compound; space group; method; remark; result
VMoO5; P4/n; r2SCAN+U+rVV10; without scattering by spins; "lattice thermal conductivity along the a axis at 300 K from the Boltzmann transport equation with r2SCAN+U 7.12 W/(m K); lattice contribution to the thermal conductivity along b at 300 K (Peierls–Boltzmann equation, r2SCAN with a Hubbard U correction) 7.12 W/(m K); phonon thermal conductivity in the c direction at 300 K from the BTE with r2SCAN+U force constants 2.93 W/(m K); r2SCAN+U BTE mean phonon thermal conductivity at 300 K neglecting phonon-isotope scattering 5.78 W/(m K); largest principal value of the r2SCAN+U BTE lattice thermal conductivity tensor at 300 K 7.12 W/(m K)"
monoclinic HfIn₂S₃; P2₁/m; HSE06; -; calculated minimum direct band gap 0.79 eV
K2TlGdI6; C2; r2SCAN+rVV10; -; lowest zone-centre optical mode frequency 12 cm^-1
hexagonal BiTi₅; P6̄2m; r2SCAN+rVV10; -; E_f 0.0 eV atom⁻¹